First-principles data

r²SCAN+rVV10 predicts that Bi4V4O15Cl (No. 1) has a highest spin moment of any atom of 0.685 Bohr magnetons.

HSE06@PBE gives the (001) surface of rock-salt BaS (Fm-3m) (16.1 Å film) a theoretical direct band gap of 3.016 eV. When bulk BaS (NaCl structure, Fm-3m) is measured, the smallest direct gap is 3.94 eV (2 K, at X).

PBEsol predicts that Hf3C2N (001) (No. 71) (9.7 Å film) has a mean density of states in a window of roughly ±0.2 eV centred on EF of 0.410 states/eV per atom.

PBE0@PBE predicts that neutral antisite silicon on the germanium sublattice in Si2GeN4 (No. 11) (42-atom cell) has a theoretical largest gap near EF of 5.962 eV and a theoretical highest occupied to lowest unoccupied eigenvalue gap of 5.962 eV.

LDA predicts that hcp Al (P63/mmc) has a mean density of states in a window of roughly ±0.4 eV centred on EF of 0.429 states/eV per atom and a maximum zone-centre vibrational frequency of the computational cell of 309.1 1/cm.

HSEsol gives ordered Bi2Se1.5Te1.5 (No. 12) a theoretical band gap of 0.6 eV.

PBEsol predicts that indium-site tin (next to 4 Sb) in In2Al2PSb3 (No. 25) (12.5% Sn) has a unit-cell edge length a of 4.408 Å, a b of 8.668 Å, a unit-cell parameter c of 6.173 Å, an average distance from the dopant site to its 4 nearest neighbors of 2.824 Å and an atomic volume change ΔΩ/Ω0 of 0.681 %.

PBE predicts that germanium-site arsenic (site 1 of 5) in ordered Si0.5Ge0.5 (No. 44) (10% As) has a unit-cell edge length a of 3.964 Å, a b of 3.966 Å, a unit-cell parameter c of 28.00 Å, an average distance from the dopant site to its 4 nearest neighbors of 2.521 Å and an atomic volume change ΔΩ/Ω0 of 0.229 %.

PBE gives TiNi3Al2 (P-3m1) (remark: doubtful: it includes the strain energy of another functional's geometry) an E_form of -0.6 eV/atom.

PBE gives Mg3P2 (11-20) (No. 164) (12.4 Å film) an ionization potential of 4.3 eV.

PBEsol predicts that bismuth-site titanium in a sheet of BiSbSe3 (1 in 4) has a unit-cell edge length a of 4.030 Å, a b of 6.978 Å, a thickness d from the bottommost to the topmost atom of 6.873 Å, an average distance from the dopant site to its 6 nearest neighbors of 2.621 Å and a relative change in area per atom of -1.082 %.

PBE0@PBE predicts that ordered In0.5Al0.5N (110) (No. 122) (8.3 Å film) has a theoretical direct band gap of 2.817 eV. Experimentally, In0.5Al0.5N (alloy, wurtzite, P63mc) has an optical gap of 2.56 eV (film, sputtered on sapphire, degenerate n-type 10^20-10^21 cm-3, Burstein-Moss shifted).

PBE+D3 predicts that germanium-site phosphorus (next to 4 Si) in Si7C3Ge4 (No. 160) (25% P) has a mean density of states in a window of roughly ±0.4 eV centred on EF of 0.181 states/eV per atom.

PBE predicts that the (001) surface plane of osbornite (TiN) (12.7 Å film) has a work function Φ of 2.9 eV. In experiments on TiN (Fm-3m), the work function is 4.7 eV.

LDA predicts that Janus PtSSe (P3m1) has a volume per atom of 18 Å^3/atom.

PBEsol predicts that the (010) surface of WMo4 (Fmmm) (6.7 Å film) has a work function Φ of 4.8 eV.